Simulation summary

LaRh2GeP (P4/nmm)
functional: r2SCAN
phonon-limited resistivity at 300 K along the most conductive direction (r2SCAN, with any spin-orbit correction): 41.07 micro-ohm cm

orthorhombic CaTiO3 (Pnma), temperature: 300
functional: r2SCAN
κL along the highest-κ direction at 300 K (r2SCAN, BTE): 3.63 W/m-K
isotope-pure κph at T = 300 K, averaged over directions (BTE, r2SCAN): 3.36 W/m-K
four-phonon scattering fraction for heat-carrying modes at 300 K from the Boltzmann transport equation with r2SCAN: 19.8 %
MFP below which phonons contribute 50% of κ_lat at 300 K (r²SCAN, BTE): 1.7 nm
a-axis lattice thermal conductivity at 300 K (r2SCAN, phonon BTE): 3.63 W/m-K
b-axis κl at T = 300 K obtained by solving the BTE with the r²SCAN functional: 3.19 W/m-K
measured: thermal conductivity 4.7 W/(m K) (298 K)